Computed values

- bare W(110) surface versus an amorphous Si3N4 surface with 4.3 NH2 per nm² and 4.3 NH per nm², initial uptake of Mo(CO)6 after the inhibitor aniline (100 Pa; a layer with a one-molecule gap in each cell wherever it stays), precursor at 10 Pa: transition-state theory on optB88-vdW//r2SCAN+rVV10 (no better than guessing on published processes) (remark: r2SCAN+rVV10 missed its lab check on sticking probabilities; first steps on ideal surfaces, not a film's selectivity; one patch of a glass that a learned potential made; the slab has a lower form; this approach missed its lab check on selectivity; uptake on W(110) may be too high) decadic logarithm of the uptake rate ratio r(W(110))/r(Si3N4) at 150 °C 10.4, decadic logarithm of the uptake rate ratio r(W(110))/r(Si3N4) at 250 °C 9.2, decadic logarithm of the uptake rate ratio r(W(110))/r(Si3N4) at 350 °C 8.4